Q: What does r2SCAN meta-GGA give for monoclinic YSc2HfN4 [P2/m]?
A: The calculated band gap with spin-orbit coupling is 0.00 eV.